DFT results

Formula, Space group, Functional, Magnetic moment [μB per atom]
orthorhombic Ba3Au4Sn4, #71, r2SCAN, 0.00